Simulation summary

crystal	symmetry	system	theory	remark	result	observed
LiNbO3-type zinc metagermanate	R3c	-	DFT-PBEsol	-	formation energy -1.52 eV/atom	-
In3GaAs2P2	P-4m2	-	DFT-PBE	-	formation energy -0.25 eV/atom	-
orthorhombic O6Sn2TiZr	Pmm2	under uniaxial strain of +1% in the [001] direction	DFT (LDA)	doubtful	hole mass (harmonic mean over directions) 0.538 m_e	-
orthorhombic InN5Sc4	Immm	-	DFT (LDA)	doubtful: it includes the strain energy of another functional's geometry	formation energy -1.82 eV/atom	-
orthorhombic GaInSe2	I222	-	DFT-r2SCAN	-	formation energy -0.51 eV/atom	-
zincblende hafnium carbide	-	-	PBE0@PBE	doubtful: the step to a band edge, which was taken from another method's bands, may not hold here	calculated smallest direct gap 1.668 eV	-
trigonal AlInN2	P3m1	-	PBE0	-	calculated smallest direct gap 2.652 eV	Al0.5In0.5N (alloy, wurtzite, P63mc): optical gap = 2.56 eV (film, sputtered on sapphire, degenerate n-type 10^20-10^21 cm-3, Burstein-Moss shifted)
Ge2Sb2Se2Te3	Cm	-	DFT-r2SCAN	-	shortest distance from Sb to its first shell of neighbours 2.709 Å; longest distance from Sb to its first shell of neighbours 3.314 Å	-
cuprostibite (dicopper antimonide)	-	-	DFT-PBEsol	-	density of states within about 0.2 eV of the Fermi level 0.292 states/eV per atom	-
monoclinic MgO3Zn2	Cm	biaxial ε_∥ = -1.6%, (001) plane	rigid-ion Morse (force field)	-	energy relative to the unstrained cell 3.364 meV/atom; mean in-plane stress, positive in tension -2.959 GPa	-
hexagonal potassium peroxide	P-62m	-	HSE06@PBE	-	calculated band gap 4.23 eV	-
monoclinic AlAs4In3	Cm	biaxial ε_∥ = -1%, (001) plane	PET-OMAD-S (machine-learned potential)	-	energy relative to the unstrained cell 1.474 meV/atom; mean in-plane stress, positive in tension -0.899 GPa	-